Task: estimate the PBE result for zeta′-Au<sub>5</sub>Sn ((0001) biaxial strain, ε<sub>∥</sub> = +1.5%, ε<sub>⊥</sub> = 0).
Answer: calculated VBM–CBM gap 0.00 eV
Measurements on unstrained Au5Sn (R32) find a band gap of 0 eV (a metal, no gap).